DFT results

formula & system & method & remark & greatest recoil energy of any of the slab's Si atoms [eV] & greatest recoil energy of any of the slab's F atoms [eV] \\
\hline
initially clean Si(100)-p(2×2) buckled-dimer surface with F at a coverage of 13.5 × 10¹⁴ cm⁻² & one impact of a neutral 15 eV Ar atom, incident along the normal, aimed at a point 0.1 Å from the highest atom, which is F, on a line that passes 0.10 Å from F 1.0 Å above the top and 1.01 Å from Si 0.2 Å below the top, slab at 0 K & r²SCAN molecular dynamics & the total energy wasn't well conserved; one trajectory, not a mean & 1.52 & 9.78 \\